Crystal	Symmetry	Case	experiment	Method	Calculated smallest valence-to-conduction band gap at the same k-point [eV]
GaScYN3	Cmmm	same cell size and shape as YScInN3	-	DFT-PBEsol	0.641
MgSr3HF7	Amm2	-	-	DFT-PBE	4.534
gamma-In2S3	P-3m1	-2% biaxial strain in the (0001) plane	unstrained In2S3 (β, tetragonal, spinel type, I41/amd): smallest direct gap = 2.03 eV	GW (G0W0@LDA)	1.797
ZnCd3Te2Se2	Pm	(001) plane strained biaxially by -2.25%, remaining dimensions unchanged	-	SCAN	0.861